DFT (r2SCAN) gives tetragonal CaTaRh2 in P4/mmm a formation enthalpy of -0.53 eV/atom. hybrid DFT (HSE06) gives tetragonal LiCeTiO4 in P4/nmm a calculated bandgap energy of 1.57 eV. hybrid DFT (HSE06) predicts that Cs4UO2(CO3)3 in C2/c has a calculated bandgap energy of 4.18 eV. DFT (r2SCAN) predicts that MnSi in P21/c has an elastic modulus c11 of 325 GPa, an elastic modulus c12 of 102 GPa, an elastic modulus c13 of 150 GPa, an elastic modulus c22 of 378 GPa, an elastic modulus c23 of 96.4 GPa and an elastic modulus c33 of 263 GPa. DFT (r2SCAN) predicts that tetragonal Mn2WGe in I4/mmm has a mean Bader charge on manganese atoms of 0.37 e, a mean Bader charge on tungsten atoms of -0.05 e and a mean Bader charge on germanium atoms of -0.68 e. r2SCAN+U predicts that orthorhombic CoPd3O6 in Cmmm has an avg. Bader vol. (Co) of 9.7 Å³, an avg. Bader vol. (Pd) of 12.7 Å³ and an avg. Bader vol. (O) of 10.3 Å³. DFT (r2SCAN) predicts that tetragonal Ca2MgNi4As3 in P-4m2 has a Fermi-level density of states of 0.55 per eV per atom. r2SCAN+rVV10 predicts that monoclinic CsAgPSe3 in P21/c has an average electron effective mass of 0.55 m0. DFT (r2SCAN) gives monoclinic WN in Cm a CIELAB lightness of 72, an a* of -1, a CIELAB b* of -1 and a CIELAB chroma of 2. DFT (r2SCAN) gives TiV2Sn in Ama2 a maximum ρλ over the transport axes of 50.3 ×10⁻¹⁶ Ω m². DFT (r2SCAN) predicts that hexagonal ordered Hf2CTe0.5Se0.5 in P-6m2 has a ratio of absorption cross-section to particle volume for a small sphere suspended in water at wavelengths of 400 to 700 nm of 19 μm²/μm³ and a ratio of absorption cross-section to particle volume for a small sphere suspended in water at wavelengths of 700 to 1350 nm of 5.6 μm²/μm³. DFT (r2SCAN) predicts that tetragonal La3Ru2Pd in P4/mmm has an elastic modulus c11 of 136 GPa, an elastic modulus c12 of 48.7 GPa, an elastic modulus c13 of 68.7 GPa, an elastic modulus c33 of 143 GPa, an elastic modulus c44 of 13.2 GPa and an elastic modulus c66 of 9.3 GPa. DFT (r2SCAN) predicts that hexagonal Cu2U3Se7 in P63 has an effective mass of electrons in the (001) plane of 8.8 m0 and an electron effective mass along [001] of 5.9 m0. r2SCAN+rVV10 predicts that monoclinic RbCrP2Se3S4 in C2 has an average electron effective mass of 6.80 m0. DFT (r2SCAN) gives hexagonal ScZr11 in P6/mmm a free-carrier plasma frequency of 2.38 eV, an RMS Fermi velocity of 2.41 ×10⁵ m/s, a bulk resistivity × electron mean free path of 22.9 ×10⁻¹⁶ Ω m², a min. plasma freq. of 2.25 eV, a maximum plasma frequency of 2.60 eV and a product of resistivity and electron mean free path along the most favourable axis of 21.3 ×10⁻¹⁶ Ω m². DFT (r2SCAN) predicts that monoclinic Ta5W in C2/m has a maximum ρλ over the transport axes of 9.24 ×10⁻¹⁶ Ω m². r2SCAN+U gives monoclinic CuZnGe2O6 in C2/c a mean atomic volume of 11.3 Å3/atom. DFT (r2SCAN) predicts that tetragonal La2TiRh4Ge3 in P-4m2 has an avg. Bader vol. (La) of 20.9 Å³, an avg. Bader vol. (Ti) of 11.4 Å³, an avg. Bader vol. (Rh) of 20.6 Å³ and an avg. Bader vol. (Ge) of 17.0 Å³. DFT (r2SCAN) predicts that monoclinic Ca3Cu2Ag4 in C2/m has a Ca 3d projected DOS at the Fermi level (states/eV per Ca atom) of 0.34, a Cu 3d projected DOS at the Fermi level (states/eV per Cu atom) of 0.053 and an Ag 4d projected DOS at the Fermi level (states/eV per Ag atom) of 0.027. DFT (r2SCAN) gives orthorhombic TaBe in Cmcm a spectral reflectance R(λ) at 450 nm of 37 %, a spectral reflectance R(λ) at 550 nm of 37 %, a spectral reflectance R(λ) at 633 nm of 45 % and a spectral reflectance R(λ) at 650 nm of 47 %. DFT (r2SCAN) predicts that orthorhombic YScPdAu in Amm2 has an unscreened plasma energy of the conduction electrons of 3.93 eV, a smallest principal value of unscreened ħω_p of 3.19 eV, a lowest plasmon energy ħω_pl of 11.71 eV, a localized surface plasmon resonance quality factor −ε_1/ε_2 at 633 nm of 0.30, an α_s (opaque sample) of 41 % and a daylight transmittance of a 10 nm film of 36 %. DFT (r2SCAN) predicts that IrZnB in P21/m has an elastic modulus c46 of 1.8 GPa. DFT (r2SCAN) predicts that Co2GaAl in P4/mmm has a Ga quadrupolar coupling magnitude of 1.87 MHz, a highest Ga NQR frequency of 0.936 MHz, an EFG tensor eigenvalue V_zz for Al of 0.57 ×10²¹ V/m², a quadrupole asymmetry parameter for aluminum of 0.00, an Al quadrupolar coupling magnitude of 2.04 MHz and a highest Al NQR frequency of 0.611 MHz. DFT (r2SCAN) predicts that orthorhombic Ta2NbW3Mo6 in Immm has a CIELAB lightness of 78, an a* of 3, a CIELAB b* of -1 and a CIELAB chroma of 3.